Relaxed structures from a DFT study of one Y atom on free-standing monolayer h-BN with a 21.8° tilt boundary of pentagons and heptagons, with N-N bonds

They can include metastable forms and reference structures, such as a clean host or a free molecule. Learned potentials proposed many of the starting structures, and made any amorphous part.

A slab (B48N48Y, net moment 1 μB), relaxed in r2SCAN+rVV10:
97
Lattice="13.253 0 0 0 19.338 0 0 0 14" pbc="T T F"
N 2.934 -0.002 5.604
N 9.547 0.004 5.569
N 11.784 0.724 5.729
B 3.795 1.106 5.747
B 10.409 1.113 5.699
B 3.803 18.228 5.716
B 10.414 18.236 5.693
N 11.783 18.635 5.699
N 5.168 0.715 5.792
N 5.173 18.624 5.775
B 1.543 0.012 5.877
B 8.16 0.003 5.865
N 3.32 16.935 5.94
N 0.962 1.364 6.019
N 7.592 1.362 6.034
B 6.183 1.683 6.03
B 12.803 1.685 5.994
N 3.299 2.392 5.988
N 9.922 2.399 5.958
N 9.929 16.95 5.985
B 6.188 17.657 6.026
N 0.968 17.983 6.034
N 7.595 17.979 6.04
B 1.873 2.522 6.126
B 8.499 2.523 6.124
B 8.504 16.822 6.147
B 12.792 17.689 6.05
N 5.686 3.057 6.235
N 12.311 3.059 6.208
B 10.899 3.405 6.245
N 5.696 16.28 6.232
B 1.903 16.828 6.156
B 4.274 3.402 6.268
B 4.286 15.934 6.259
B 10.894 15.947 6.311
N 12.315 16.299 6.292
N 1.403 3.855 6.413
N 8.029 3.854 6.421
B 6.617 4.13 6.483
B 13.243 4.13 6.468
B 6.625 15.211 6.502
N 1.407 15.498 6.48
N 8.036 15.49 6.454
N 3.792 4.717 6.593
N 10.418 4.718 6.584
N 3.797 14.626 6.623
N 10.421 14.629 6.637
B 13.239 15.201 6.553
B 2.356 4.919 6.659
B 8.983 4.92 6.66
B 2.366 14.421 6.716
B 8.986 14.424 6.699
N 6.149 5.47 6.778
N 12.775 5.47 6.768
B 4.743 5.78 6.839
B 11.369 5.78 6.832
N 6.153 13.871 6.8
N 12.772 13.851 6.793
B 4.747 13.56 6.866
B 11.368 13.553 6.863
N 1.877 6.226 7.015
N 8.504 6.226 7.018
N 8.506 13.113 7.045
B 0.456 6.523 7.06
B 7.083 6.524 7.065
N 4.279 7.119 7.14
N 10.905 7.117 7.139
B 0.455 12.805 7.083
B 7.085 12.815 7.087
N 1.879 13.114 7.055
N 4.282 12.222 7.168
N 10.904 12.214 7.156
B 2.852 7.249 7.304
B 9.478 7.249 7.306
B 5.189 8.261 7.329
B 11.815 8.259 7.327
B 5.19 11.076 7.343
B 11.815 11.071 7.335
B 2.854 12.088 7.331
B 9.477 12.086 7.325
N 6.599 7.876 7.363
N 13.225 7.874 7.36
N 6.6 11.461 7.377
N 13.226 11.454 7.37
N 4.641 9.668 7.468
N 11.266 9.665 7.466
N 2.368 8.49 7.745
N 8.993 8.49 7.747
B 0.969 8.835 7.686
B 7.595 8.837 7.687
B 3.2 9.666 7.694
B 9.825 9.666 7.694
B 0.97 10.493 7.692
B 7.595 10.496 7.695
N 2.368 10.842 7.756
N 8.993 10.842 7.757
Y 0.488 17.021 8.431

A slab (B48N48Y, net moment 1 μB), relaxed in r2SCAN+rVV10:
97
Lattice="13.253 0 0 0 19.338 0 0 0 14" pbc="T T F"
N 9.544 0.009 5.61
N 2.937 0.002 5.653
B 3.796 1.108 5.802
B 10.41 1.116 5.761
B 3.797 18.23 5.781
N 5.169 18.624 5.836
B 1.547 0.001 5.934
B 8.156 0.01 5.917
N 5.168 0.715 5.852
N 11.783 0.722 5.874
B 10.399 18.252 5.854
N 11.781 18.634 5.946
N 9.925 2.407 5.988
N 3.307 16.939 6.02
N 0.967 1.359 6.104
N 7.593 1.37 6.074
B 6.182 1.686 6.082
B 12.812 1.686 6.1
N 3.301 2.393 6.05
B 6.182 17.659 6.098
N 0.991 17.983 6.099
N 7.589 17.989 6.129
B 1.876 2.52 6.202
B 8.5 2.531 6.158
B 1.886 16.819 6.194
N 9.922 16.973 6.181
B 12.837 17.683 6.213
N 5.687 3.059 6.289
N 12.315 3.061 6.284
B 4.274 3.403 6.331
B 10.902 3.408 6.301
B 4.279 15.933 6.322
N 5.69 16.282 6.302
B 8.489 16.834 6.283
N 12.319 16.3 6.407
N 1.405 3.852 6.493
N 8.031 3.86 6.463
B 6.619 4.133 6.535
B 13.247 4.132 6.544
N 1.411 15.49 6.516
N 8.029 15.49 6.541
B 10.896 15.942 6.465
N 10.421 4.719 6.642
B 0.003 15.213 6.623
B 6.618 15.209 6.569
N 3.794 4.716 6.663
B 2.358 4.918 6.736
B 8.985 4.923 6.712
B 2.361 14.419 6.745
N 3.796 14.62 6.66
N 10.414 14.609 6.71
N 6.15 5.471 6.837
N 12.777 5.471 6.84
B 8.98 14.415 6.771
B 4.745 5.78 6.906
B 11.371 5.781 6.899
B 4.745 13.555 6.909
B 11.37 13.552 6.942
N 6.15 13.865 6.852
N 12.778 13.871 6.89
N 1.879 6.225 7.092
N 8.506 6.227 7.078
B 0.458 6.524 7.135
B 7.084 6.524 7.126
B 7.081 12.808 7.142
N 1.881 13.112 7.104
N 8.502 13.104 7.103
N 4.281 7.117 7.21
N 10.908 7.117 7.207
N 4.281 12.216 7.211
N 10.907 12.211 7.225
B 0.46 12.812 7.156
B 2.853 7.248 7.378
B 9.48 7.248 7.372
N 6.6 7.874 7.426
N 13.227 7.874 7.434
B 5.19 8.26 7.394
B 11.817 8.258 7.398
B 5.189 11.072 7.397
B 11.818 11.07 7.407
N 6.599 11.456 7.434
N 13.228 11.458 7.441
B 2.854 12.086 7.382
B 9.478 12.081 7.387
N 4.641 9.666 7.529
N 11.268 9.664 7.536
N 2.369 8.49 7.817
N 8.995 8.487 7.817
B 0.971 8.836 7.757
B 7.596 8.834 7.754
B 3.201 9.666 7.759
B 9.826 9.663 7.763
B 0.971 10.496 7.759
B 7.595 10.494 7.757
N 2.37 10.842 7.818
N 8.994 10.838 7.82
Y 11.338 17.646 8.39

A slab (B48N48Y, net moment 1 μB), relaxed in r2SCAN+rVV10:
97
Lattice="13.253 0 0 0 19.338 0 0 0 14" pbc="T T F"
N 2.947 0 5.73
N 9.56 0 5.912
B 3.803 1.106 5.884
B 3.803 18.232 5.886
B 1.556 0 5.987
N 5.173 0.714 5.954
N 11.799 0.714 6.038
B 10.41 1.108 6.012
B 10.41 18.23 6.017
N 5.173 18.624 5.955
N 11.799 18.624 6.043
B 8.154 0 6.107
N 0.964 1.365 6.118
B 12.817 1.73 6.136
N 3.305 2.397 6.108
N 3.305 16.941 6.112
B 12.817 17.609 6.137
N 0.964 17.973 6.121
N 7.592 1.364 6.221
B 6.183 1.686 6.193
N 9.927 2.402 6.151
B 1.886 2.538 6.236
B 1.886 16.8 6.24
N 9.927 16.936 6.159
B 6.183 17.652 6.197
N 7.592 17.974 6.225
B 8.498 2.528 6.296
N 12.313 3.102 6.254
B 10.902 3.434 6.343
N 12.313 16.237 6.26
B 8.498 16.811 6.302
N 5.689 3.062 6.373
B 4.278 3.409 6.394
B 4.278 15.929 6.399
B 10.902 15.905 6.351
N 5.689 16.276 6.378
N 1.407 3.868 6.5
N 8.031 3.866 6.543
B 13.248 4.164 6.528
B 13.248 15.175 6.534
N 1.407 15.47 6.505
N 8.031 15.472 6.549
B 6.619 4.14 6.611
B 6.619 15.199 6.617
N 3.795 4.725 6.708
N 10.42 4.746 6.655
N 3.795 14.613 6.714
N 10.42 14.593 6.663
B 2.361 4.933 6.764
B 8.984 4.938 6.762
N 12.78 5.498 6.83
N 12.78 13.841 6.836
B 2.361 14.406 6.769
B 8.984 14.401 6.768
N 6.151 5.479 6.899
B 11.373 5.806 6.905
B 11.373 13.533 6.91
N 6.151 13.859 6.905
B 4.746 5.789 6.962
B 4.746 13.55 6.967
N 1.881 6.238 7.12
N 8.506 6.24 7.127
N 1.881 13.101 7.125
N 8.506 13.098 7.132
B 0.46 6.541 7.155
B 7.085 6.534 7.188
N 10.908 7.133 7.234
N 10.908 12.205 7.239
B 0.46 12.797 7.159
B 7.085 12.805 7.193
N 4.282 7.124 7.267
N 4.282 12.214 7.271
B 2.854 7.255 7.43
B 9.482 7.26 7.42
B 11.819 8.269 7.437
B 11.819 11.068 7.44
B 2.854 12.082 7.434
B 9.482 12.078 7.424
N 6.602 7.882 7.496
N 13.229 7.885 7.473
B 5.192 8.265 7.462
B 5.192 11.072 7.464
N 6.602 11.456 7.499
N 13.229 11.453 7.476
N 4.641 9.669 7.6
N 11.269 9.669 7.584
B 0.971 8.84 7.82
B 7.6 8.839 7.83
B 3.201 9.669 7.831
B 9.83 9.669 7.825
B 0.971 10.498 7.821
B 7.6 10.498 7.831
N 2.369 8.492 7.883
N 8.999 8.492 7.885
N 2.369 10.845 7.886
N 8.999 10.845 7.887
Y 13.025 0.003 8.27

A slab (B48N48Y, net moment 1 μB), relaxed in r2SCAN+rVV10:
97
Lattice="13.253 0 0 0 19.338 0 0 0 14" pbc="T T F"
Y 11.614 19.196 4.77
B 10.401 18.193 6.904
N 9.552 0.01 7.009
N 2.933 0.006 7.115
N 11.815 18.618 7.097
N 11.795 0.719 7.198
B 3.797 1.113 7.238
B 8.163 -0.002 7.342
N 5.17 0.72 7.286
B 10.396 1.097 7.27
B 3.797 18.238 7.253
N 5.168 18.63 7.298
B 1.542 0.003 7.37
N 9.924 16.933 7.35
N 0.968 1.364 7.532
B 6.186 1.68 7.549
B 12.822 1.694 7.517
N 3.304 2.401 7.478
N 3.305 16.953 7.494
B 12.825 17.643 7.45
B 6.189 17.661 7.51
N 0.97 17.984 7.539
N 7.598 17.979 7.484
N 7.596 1.351 7.578
N 9.928 2.358 7.633
B 1.882 2.527 7.634
B 1.882 16.822 7.634
B 8.512 16.818 7.573
B 8.498 2.503 7.728
B 10.895 15.943 7.684
N 5.693 16.288 7.722
N 12.319 16.283 7.651
N 12.318 3.043 7.782
N 5.692 3.056 7.754
B 4.281 3.406 7.771
B 4.282 15.943 7.762
B 10.903 3.38 7.863
N 1.409 3.854 7.932
B 13.249 15.211 7.935
N 1.408 15.49 7.903
N 8.038 15.496 7.913
N 8.034 3.839 7.999
B 6.622 4.125 8.021
B 13.252 4.126 8.013
B 6.627 15.218 7.974
N 3.798 4.72 8.1
B 2.363 14.424 8.146
B 8.99 14.43 8.147
N 3.799 14.628 8.085
N 10.425 14.636 8.066
N 10.425 4.698 8.173
B 2.364 4.923 8.169
B 8.987 4.906 8.233
N 12.781 13.875 8.24
N 6.155 5.469 8.3
N 12.781 5.463 8.309
B 4.75 5.784 8.347
B 4.751 13.565 8.327
B 11.374 13.569 8.309
N 6.156 13.878 8.27
B 11.375 5.773 8.381
N 1.883 6.229 8.521
B 0.461 12.82 8.532
N 1.883 13.116 8.492
N 8.511 13.122 8.504
N 8.51 6.221 8.556
B 0.462 6.526 8.571
B 7.088 6.524 8.585
N 4.286 7.123 8.637
N 4.286 12.226 8.622
N 10.912 12.23 8.615
B 7.09 12.823 8.55
N 10.912 7.116 8.657
B 2.858 7.256 8.798
B 9.484 7.25 8.82
B 5.196 8.268 8.818
B 11.821 8.265 8.819
B 5.196 11.083 8.807
B 11.821 11.085 8.798
N 6.606 11.469 8.841
N 13.23 11.468 8.829
B 2.858 12.094 8.78
B 9.485 12.097 8.781
N 6.605 7.88 8.86
N 13.231 7.88 8.851
N 4.647 9.675 8.943
N 11.273 9.675 8.937
N 2.372 8.501 9.225
N 9 8.501 9.23
B 0.974 8.846 9.16
B 7.602 8.847 9.168
B 3.205 9.676 9.164
B 9.832 9.677 9.162
B 0.973 10.506 9.151
B 7.602 10.506 9.157
N 2.372 10.851 9.213
N 9.001 10.852 9.212

A slab (B48N48Y, net moment 1 μB), relaxed in r2SCAN+rVV10:
97
Lattice="13.253 0 0 0 19.338 0 0 0 14" pbc="T T F"
Y 13.021 0.011 4.965
N 2.958 0.001 6.733
B 1.511 0.001 6.777
N 9.552 0.001 6.887
N 11.803 0.724 6.99
B 3.796 1.101 6.954
B 10.405 1.113 6.993
B 3.796 18.239 6.951
B 10.405 18.226 6.986
N 11.803 18.616 6.985
N 5.172 0.713 7.086
N 5.172 18.626 7.084
B 8.156 0 7.184
N 0.963 1.384 7.217
N 3.305 2.401 7.193
N 3.305 16.937 7.185
N 0.963 17.954 7.211
B 6.18 1.677 7.334
B 12.834 1.715 7.303
N 9.929 2.388 7.288
B 1.882 16.806 7.348
N 9.929 16.95 7.274
B 12.834 17.622 7.294
B 6.18 17.661 7.328
N 7.595 17.981 7.348
N 7.595 1.357 7.354
B 1.882 2.532 7.357
B 8.499 16.823 7.441
B 8.499 2.515 7.452
N 5.689 3.055 7.525
N 12.313 3.062 7.549
B 4.274 3.399 7.527
B 4.274 15.938 7.517
N 5.689 16.282 7.515
N 12.313 16.274 7.535
B 10.903 3.401 7.585
B 10.903 15.936 7.57
N 8.033 3.845 7.748
N 1.409 3.855 7.701
N 1.409 15.482 7.689
N 8.034 15.492 7.734
B 0 4.134 7.785
B 6.618 4.124 7.79
B 0 15.202 7.771
B 6.618 15.213 7.778
N 3.796 4.714 7.876
N 10.421 4.709 7.922
B 2.362 14.417 7.939
N 3.796 14.623 7.864
N 10.421 14.627 7.906
B 2.362 4.92 7.951
B 8.984 4.913 7.988
B 8.985 14.424 7.973
N 6.152 5.466 8.079
N 12.78 5.469 8.089
B 4.745 5.776 8.131
B 4.746 13.561 8.12
B 11.374 13.56 8.144
N 6.152 13.871 8.067
N 12.78 13.867 8.075
B 11.374 5.777 8.158
N 1.882 6.225 8.317
N 8.507 6.222 8.332
N 1.882 13.112 8.305
N 8.507 13.115 8.319
B 0.462 6.525 8.368
B 7.084 6.521 8.367
N 4.283 7.117 8.431
N 4.283 12.221 8.423
N 10.91 12.222 8.442
B 0.462 12.812 8.356
B 7.085 12.816 8.356
N 10.909 7.116 8.452
B 2.856 7.249 8.599
B 9.481 7.248 8.612
B 5.192 8.261 8.614
B 11.819 8.261 8.628
B 5.192 11.078 8.608
B 11.819 11.077 8.622
N 6.602 11.463 8.645
B 2.856 12.089 8.59
B 9.481 12.09 8.601
N 6.602 7.876 8.652
N 13.229 7.877 8.661
N 4.644 9.669 8.743
N 13.229 11.461 8.653
N 11.27 9.669 8.755
N 2.372 8.493 9.034
N 8.996 8.494 9.035
B 0.974 8.84 8.976
B 7.597 8.84 8.969
B 3.204 9.67 8.972
B 9.828 9.67 8.977
B 0.974 10.499 8.972
B 7.597 10.499 8.965
N 2.372 10.846 9.028
N 8.996 10.845 9.029

A slab (B48N48Y, net moment 1 μB), relaxed in r2SCAN+rVV10:
97
Lattice="13.253 0 0 0 19.338 0 0 0 14" pbc="T T F"
N 11.807 18.479 5.631
B 10.468 18.255 5.934
B 12.78 17.57 6.01
N 9.927 16.93 6.237
N 2.899 0.028 6.292
B 3.773 18.258 6.318
B 10.877 15.858 6.425
N 3.285 16.95 6.442
N 0.914 17.95 6.391
N 5.155 18.64 6.403
B 1.477 0.012 6.505
N 5.163 0.726 6.497
B 3.778 1.115 6.493
N 12.298 16.205 6.484
B 1.853 16.808 6.518
B 8.507 16.809 6.543
B 6.188 17.671 6.549
N 7.615 17.98 6.568
B 4.269 15.94 6.694
N 5.686 16.286 6.676
B 8.244 19.32 6.69
N 9.702 19.289 6.652
B 6.202 1.66 6.789
N 3.285 2.388 6.782
N 10.406 14.567 6.826
B 13.243 15.153 6.805
N 1.393 15.458 6.769
N 8.031 15.469 6.785
N 0.922 1.343 6.898
N 7.626 1.322 6.87
B 1.851 2.507 6.947
B 6.615 15.205 6.886
N 5.698 3.039 6.997
B 4.277 3.391 7.034
B 2.355 14.405 7.048
B 8.972 14.386 6.98
N 3.789 14.615 6.99
B 8.529 2.484 7.06
N 12.77 13.832 7.128
B 10.512 1.03 7.188
N 9.949 2.326 7.169
N 12.322 3.074 7.229
N 8.043 3.84 7.209
N 1.407 3.855 7.224
B 6.629 4.121 7.224
B 11.362 13.524 7.164
N 6.146 13.866 7.184
B 12.784 1.68 7.288
B 10.908 3.385 7.286
B -0.001 4.151 7.301
N 3.801 4.717 7.333
B 4.741 13.557 7.258
N 10.421 4.727 7.41
B 2.364 4.924 7.406
B 8.986 4.922 7.431
N 1.874 13.108 7.438
N 8.499 13.1 7.398
N 6.157 5.475 7.472
N 12.781 5.505 7.498
B 4.751 5.788 7.532
B 0.456 12.8 7.486
B 7.078 12.814 7.487
B 11.374 5.803 7.564
N 4.278 12.229 7.598
N 10.901 12.214 7.553
N 11.809 0.744 7.748
N 1.886 6.249 7.709
N 8.505 6.248 7.706
B 7.085 6.542 7.731
B 0.465 6.558 7.742
B 9.473 12.093 7.735
N 4.286 7.138 7.792
N 10.907 7.152 7.799
B 5.187 11.093 7.828
B 11.814 11.087 7.819
N 6.596 11.478 7.841
B 2.852 12.102 7.775
B 5.192 8.285 7.935
B 11.819 8.293 7.944
N 13.225 11.473 7.852
B 2.859 7.277 7.962
B 9.479 7.28 7.962
N 6.601 7.904 7.983
N 13.231 7.916 7.996
N 4.641 9.697 8.021
N 11.264 9.699 8.024
B 0.972 10.533 8.233
B 7.593 10.534 8.212
Y 11.534 18.039 8.186
B 0.975 8.879 8.298
B 7.594 8.876 8.282
B 3.203 9.705 8.262
B 9.823 9.706 8.255
N 2.37 10.885 8.277
N 8.992 10.884 8.258
N 2.375 8.532 8.369
N 8.993 8.535 8.364

A slab (B48N48Y, net moment 1 μB), relaxed in r2SCAN+rVV10:
97
Lattice="13.253 0 0 0 19.338 0 0 0 14" pbc="T T F"
Y 12.804 0.032 4.827
N 11.794 18.07 6.136
N 11.796 1.291 6.177
N 9.642 0.008 6.645
B 10.454 18.13 6.648
B 10.455 1.221 6.684
N 2.911 0.005 6.912
B 1.482 0.004 7.002
B 12.745 1.907 7.023
B 12.743 17.438 6.97
B 3.785 18.233 7.035
B 8.257 0.003 7.117
N 5.162 0.716 7.129
B 3.785 1.11 7.068
N 0.907 1.411 7.113
N 0.905 17.932 7.074
N 5.162 18.626 7.108
N 3.292 16.936 7.236
N 3.292 2.401 7.302
B 1.859 16.797 7.344
N 9.941 16.98 7.34
N 7.629 18.003 7.344
N 7.629 1.335 7.377
B 6.206 1.658 7.392
N 9.942 2.356 7.402
B 1.859 2.54 7.407
B 6.206 17.68 7.351
B 8.526 16.85 7.53
B 8.526 2.484 7.587
N 5.699 3.03 7.641
B 4.281 15.945 7.577
N 12.308 16.231 7.649
N 5.698 16.302 7.574
N 12.309 3.101 7.723
B 4.281 3.388 7.65
N 1.404 15.481 7.744
B 10.888 15.949 7.695
B 10.889 3.383 7.769
N 1.405 3.852 7.82
N 3.8 14.632 7.929
B 6.629 15.238 7.883
B 13.249 15.196 7.924
N 8.041 15.527 7.884
N 8.042 3.804 7.957
B 6.629 4.093 7.957
B 13.25 4.135 8.002
N 3.801 4.699 8.009
B 2.364 14.425 8.019
B 2.364 4.907 8.098
N 10.414 14.655 8.109
N 10.414 4.675 8.188
B 8.981 4.877 8.23
N 6.157 5.439 8.246
B 4.752 13.571 8.201
N 6.157 13.891 8.17
B 8.981 14.453 8.152
B 4.753 5.761 8.275
N 12.781 13.879 8.285
N 12.782 5.453 8.363
B 11.37 5.746 8.425
N 1.886 13.125 8.418
B 11.37 13.586 8.351
N 1.887 6.208 8.495
B 7.085 6.5 8.545
N 4.288 12.229 8.501
B 0.465 12.819 8.517
B 7.084 12.833 8.477
N 8.503 13.137 8.48
N 8.504 6.195 8.555
B 0.465 6.514 8.587
N 4.288 7.105 8.561
N 10.909 12.239 8.629
N 10.909 7.096 8.689
B 2.863 7.24 8.742
B 5.196 8.254 8.731
B 5.195 11.083 8.696
N 6.601 11.473 8.741
B 2.862 12.096 8.68
B 9.476 7.231 8.815
N 6.601 7.864 8.788
B 11.819 8.252 8.83
N 4.651 9.67 8.835
B 11.818 11.086 8.793
N 13.232 11.466 8.806
B 9.476 12.105 8.755
N 13.233 7.871 8.855
N 11.27 9.67 8.924
B 0.984 8.843 9.119
B 7.592 8.841 9.083
B 3.212 9.672 9.067
B 9.823 9.672 9.114
B 0.983 10.502 9.093
B 7.591 10.503 9.059
N 2.382 10.85 9.115
N 8.988 10.847 9.137
N 2.383 8.495 9.154
N 8.988 8.497 9.173

A slab (B48N48Y, net moment 1 μB), relaxed in r2SCAN+rVV10:
97
Lattice="13.253 0 0 0 19.338 0 0 0 14" pbc="T T F"
N 2.372 8.488 4.788
N 9.001 8.487 4.788
B 7.602 8.832 4.844
B 3.205 9.662 4.837
B 9.832 9.662 4.839
B 0.974 10.492 4.84
B 7.602 10.492 4.834
N 2.372 10.838 4.775
N 9 10.838 4.772
B 0.974 8.832 4.85
N 4.647 9.664 5.058
N 11.273 9.664 5.065
N 6.605 11.458 5.141
N 13.231 11.459 5.15
B 2.858 7.245 5.223
B 9.485 7.241 5.22
N 6.606 7.87 5.16
N 13.231 7.871 5.173
B 5.196 8.255 5.194
B 11.821 8.254 5.204
B 5.196 11.071 5.182
B 11.821 11.073 5.183
B 2.858 12.083 5.201
B 9.484 12.088 5.183
N 10.912 12.223 5.346
N 4.286 7.114 5.381
N 10.912 7.109 5.387
N 4.286 12.215 5.362
B 0.462 12.813 5.43
B 7.088 12.814 5.417
N 8.51 13.117 5.448
N 1.883 6.223 5.512
N 8.511 6.217 5.497
B 0.461 6.519 5.471
B 7.091 6.516 5.451
N 1.883 13.109 5.479
B 11.375 13.565 5.624
N 6.156 5.461 5.733
B 4.751 5.774 5.677
B 11.374 5.769 5.692
B 4.75 13.555 5.653
N 6.155 13.87 5.7
N 12.781 13.876 5.694
N 12.781 5.464 5.762
B 2.364 14.416 5.83
B 8.987 14.432 5.773
N 10.425 14.64 5.834
N 3.799 4.712 5.92
N 10.425 4.702 5.934
B 2.363 4.915 5.859
B 8.99 4.908 5.854
N 3.798 14.619 5.898
B 6.627 4.121 6.028
B 6.622 15.213 5.98
B 13.252 15.212 5.99
N 8.034 15.498 6.006
N 1.408 3.85 6.101
N 8.038 3.843 6.088
B 13.249 4.128 6.067
N 1.409 15.484 6.067
B 10.903 15.957 6.147
B 4.282 3.397 6.243
B 4.281 15.933 6.227
N 5.692 16.283 6.246
N 12.318 16.295 6.225
N 5.693 3.051 6.282
N 12.319 3.055 6.349
B 10.895 3.395 6.315
B 8.498 16.835 6.281
B 1.883 2.517 6.37
B 8.512 2.52 6.427
B 1.882 16.812 6.365
N 9.929 16.978 6.383
N 7.596 17.987 6.426
N 0.971 1.355 6.463
N 7.598 1.36 6.517
B 6.189 1.678 6.493
B 12.826 1.695 6.549
N 3.305 2.387 6.512
N 3.304 16.939 6.519
B 12.822 17.644 6.487
B 6.186 17.659 6.452
N 0.967 17.975 6.468
B 1.543 -0.002 6.63
N 9.924 2.404 6.647
B 8.163 0.002 6.66
N 5.168 0.709 6.704
B 10.396 18.24 6.743
N 5.17 18.619 6.713
B 3.798 1.101 6.75
B 3.798 18.226 6.76
N 11.795 18.618 6.812
N 11.814 0.721 6.894
N 2.934 19.332 6.885
N 9.551 19.329 6.992
B 10.401 1.145 7.095
Y 11.658 0.18 9.228

A slab (B48N48Y, net moment 1 μB), relaxed in r2SCAN+rVV10:
97
Lattice="13.253 0 0 0 19.338 0 0 0 14" pbc="T T F"
N 8.987 8.496 4.836
N 8.987 10.845 4.849
N 2.383 8.493 4.852
B 0.983 8.841 4.883
B 7.591 8.839 4.923
B 3.212 9.67 4.928
B 9.823 9.67 4.884
B 0.983 10.5 4.894
B 7.591 10.501 4.931
N 2.382 10.848 4.868
N 11.27 9.67 5.073
B 9.476 7.232 5.201
N 6.601 7.865 5.225
N 13.232 7.872 5.154
B 11.818 8.252 5.178
N 4.651 9.67 5.161
B 11.818 11.086 5.192
N 6.601 11.473 5.242
N 13.232 11.466 5.175
B 9.476 12.106 5.224
N 10.909 7.097 5.326
B 2.863 7.241 5.27
B 5.195 8.255 5.276
B 5.195 11.083 5.29
B 2.862 12.097 5.297
N 10.908 12.24 5.35
B 0.465 6.515 5.427
N 1.887 6.209 5.52
N 8.503 6.197 5.464
B 7.085 6.502 5.473
N 4.288 7.107 5.452
N 4.287 12.23 5.476
B 0.465 12.82 5.458
B 7.084 12.835 5.499
N 8.503 13.138 5.494
B 11.37 5.747 5.59
N 1.886 13.126 5.555
B 11.37 13.588 5.623
N 12.781 5.454 5.652
B 4.753 5.763 5.742
N 12.781 13.88 5.688
N 10.414 4.677 5.828
B 8.981 4.88 5.788
N 6.157 5.442 5.773
B 4.752 13.573 5.772
N 6.157 13.894 5.803
B 8.981 14.455 5.82
B 2.364 4.908 5.917
N 10.414 14.657 5.863
B 13.25 4.136 6.011
N 3.8 4.701 6.007
B 2.364 14.427 5.953
N 3.8 14.634 6.042
B 13.249 15.198 6.047
N 8.041 3.807 6.059
B 6.629 4.095 6.061
B 6.629 15.24 6.09
N 8.041 15.529 6.089
B 10.888 3.384 6.243
N 1.404 3.853 6.193
N 1.404 15.483 6.228
N 12.309 3.102 6.287
B 10.888 15.951 6.277
N 12.308 16.233 6.322
B 8.526 2.485 6.424
N 5.698 3.032 6.374
B 4.281 3.39 6.365
B 4.281 15.947 6.395
N 5.698 16.304 6.4
B 8.526 16.852 6.447
N 7.629 1.335 6.628
B 6.206 1.658 6.615
N 9.942 2.356 6.608
B 1.859 2.54 6.602
B 1.859 16.797 6.63
N 9.941 16.981 6.635
B 6.206 17.68 6.631
N 7.629 18.003 6.64
N 3.292 2.401 6.71
N 3.292 16.936 6.737
B 8.257 0.001 6.877
N 5.162 0.715 6.872
B 3.785 1.109 6.934
N 0.906 1.409 6.888
N 0.906 17.931 6.906
B 3.785 18.232 6.948
N 5.162 18.625 6.88
B 1.482 0.002 6.988
B 12.745 1.904 6.982
B 12.744 17.436 7.006
N 2.911 0.002 7.08
N 9.642 0.003 7.348
B 10.455 1.217 7.318
B 10.454 18.127 7.334
N 11.797 1.284 7.825
N 11.795 18.063 7.845
Y 12.806 0.014 9.164

A slab (B48N48Y, net moment 1 μB), relaxed in r2SCAN+rVV10:
97
Lattice="13.253 0 0 0 19.338 0 0 0 14" pbc="T T F"
B 12.411 17.03 5.271
N 11.641 18.16 5.353
B 10.365 18.146 5.943
N 12.222 15.985 6.338
N 9.857 16.857 6.426
N 2.949 0.069 6.537
N 9.667 19.308 6.489
B 10.791 15.765 6.606
B 3.79 18.28 6.632
N 5.2 0.75 6.702
B 3.824 1.159 6.686
N 5.175 18.658 6.681
B 8.474 16.793 6.836
N 3.284 16.981 6.82
N 7.612 17.981 6.827
B 8.248 19.333 6.763
B 13.219 15.08 6.912
B 6.188 17.682 6.862
B 1.583 0.063 6.952
B 10.526 1.019 7.009
N 7.653 1.343 7.023
B 6.235 1.687 6.985
N 3.335 2.437 6.985
B 1.845 16.877 6.984
N 1.345 15.485 7.088
B 4.254 15.966 7.076
N 5.674 16.304 7.058
N 1.007 1.417 7.192
N 9.982 2.326 7.21
B 8.558 2.499 7.204
B 1.911 2.566 7.198
N 5.734 3.069 7.213
N 10.364 14.552 7.218
N 8.007 15.483 7.227
N 1.031 18.066 7.173
B 4.318 3.432 7.26
B 6.591 15.227 7.323
N 11.855 0.711 7.414
B 12.836 1.729 7.351
N 12.356 3.105 7.425
B 10.933 3.382 7.447
N 8.073 3.85 7.448
N 12.748 13.797 7.381
B 2.32 14.435 7.404
B 8.937 14.397 7.436
N 3.761 14.646 7.395
N 1.443 3.902 7.482
B 6.66 4.141 7.472
B 11.338 13.506 7.502
B 0.031 4.179 7.57
N 3.831 4.749 7.601
N 6.123 13.894 7.648
N 10.444 4.72 7.679
B 9.011 4.926 7.703
B 2.395 4.962 7.685
B 4.714 13.588 7.679
Y 12.228 17.998 7.728
N 6.182 5.491 7.756
N 12.802 5.519 7.815
B 4.776 5.812 7.826
B 0.438 12.796 7.813
N 1.853 13.122 7.778
B 11.39 5.8 7.877
N 8.476 13.122 7.888
N 8.525 6.248 8.015
N 1.905 6.273 8.026
B 7.105 6.55 8.038
N 4.262 12.25 7.991
N 10.883 12.217 7.955
B 7.053 12.839 7.958
B 0.481 6.571 8.073
N 10.919 7.147 8.139
N 4.301 7.155 8.122
B 2.834 12.12 8.135
B 5.175 11.112 8.228
B 11.804 11.087 8.198
N 13.213 11.477 8.218
B 9.458 12.104 8.179
B 2.875 7.296 8.299
B 9.49 7.278 8.293
N 6.612 7.91 8.314
N 13.238 7.922 8.35
B 5.202 8.299 8.28
B 11.824 8.291 8.299
N 6.583 11.495 8.285
N 4.64 9.711 8.39
N 11.262 9.698 8.397
B 7.599 8.875 8.638
B 3.201 9.719 8.624
B 9.822 9.704 8.634
B 0.965 10.539 8.597
B 7.584 10.537 8.624
N 2.359 10.897 8.633
N 2.381 8.542 8.729
N 8.998 8.529 8.71
B 0.98 8.884 8.66
N 8.986 10.884 8.682
